DFT results

hexagonal B1 Fe4 Gd1 in P6/mmm by DFT (r2SCAN) → shear elastic modulus 85 GPa, E 213 GPa
Mn3Ga2O8 in C2/m by DFT (r2SCAN) → shear elastic modulus 64 GPa, E 165 GPa
tetragonal Ga2 Zr3 in P4/mbm by DFT (r2SCAN) → shear elastic modulus 72 GPa, E 178 GPa
monoclinic Ba1 F2 Mn1 O4 P1 in P21/c by r²SCAN+U → shear elastic modulus 26 GPa, E 69 GPa
trigonal Cr1 Ni3 Sb4 in P-3m1 by DFT (r2SCAN) → shear elastic modulus 53 GPa, E 137 GPa
hexagonal Cu2 Gd1 in P6/mmm by DFT (r2SCAN) → shear elastic modulus 23 GPa, E 63 GPa
telluronevskite (Bi3TeSe2) by r²SCAN+rVV10 → shear elastic modulus 19 GPa, E 47 GPa
V5Sb4 in I4/m, no spin by DFT (r2SCAN) → shear elastic modulus 51.2 GPa, E 128 GPa
rhombohedral Ca2 Hf6 O16 Th1 in R-3 by DFT (r2SCAN) → shear elastic modulus 85 GPa, E 219 GPa
tetragonal Bi5 Br1 Sr8 in I-4 by r²SCAN+rVV10 → shear elastic modulus 18 GPa, E 45 GPa
orthorhombic Co1 Hf1 P1 in Pnma by DFT-PBEsol → shear elastic modulus 134 GPa, E 335 GPa
BaPdAs2 in Cmcm by DFT (r2SCAN) → shear elastic modulus 26 GPa, E 69 GPa
LiMg2Ag2 in I4/mmm by DFT (r2SCAN) → shear elastic modulus 22 GPa, E 58 GPa
tetragonal Ge1 Ni5 P1 in P4/mmm by DFT-PBEsol → shear elastic modulus 80 GPa, E 214 GPa
cubic Ga2 La3 Ni6 in Im-3m by DFT (r2SCAN) → shear elastic modulus 40 GPa, E 103 GPa
BaB2O4 in R3c by DFT (r2SCAN) → shear elastic modulus 12 GPa, E 33 GPa; vs experimental value: shear modulus = 11 GPa (β), Young's modulus = 30 GPa (β)